Holes in InAlP2 (space group I-42d) was studied in r2SCAN + SOC, where its thermopower at 300 K for a doping level of 1e+18 cm⁻³ equals 548 μV K⁻¹, its thermopower at 300 K for a doping level of 1e+19 cm⁻³ equals 354 μV K⁻¹, its thermopower at 300 K for a doping level of 1e+20 cm⁻³ equals 180 μV K⁻¹ and its thermopower at 300 K for a doping level of 1e+21 cm⁻³ equals 59 μV K⁻¹.